crystal	space group	system	functional	remark	²⁹Si isotropic hf coupling (A_xx + A_yy + A_zz)/3 [MHz]	A_dip(²⁹Si) (A∥ = A_iso + 2A_dip) [MHz]
diamond cubic Si	Fd-3m	Rh_i, charge 0, spin 1/2, about C2v symmetry, nucleus: Si with 4 Si at 2.34 to 2.36 Å, 4.84 Å from the atom with the most spin, mean of 2 alike	HSE	sensitive to the k-mesh; the isotropic part lacks core polarization	4.46	0.20